Calculated properties

tetragonal protactinium phosphide (PaP$_{2}$) (P4/nmm), neutral vacancy on the phosphorus sublattice (VP) (8-fold site), cell size N$_{atoms}$ = 24 by DFT (r2SCAN) -> density of states within about 0.4 eV of the Fermi energy 0.776 states/eV per atom
tetragonal copper oxide (CuO) (P4$_{2}$/mmc), lead atom occupying a copper lattice site (PbCu), 5% Pb-doped by DFT (PBEsol) -> density of states within about 0.4 eV of the Fermi energy 0.531 states/eV per atom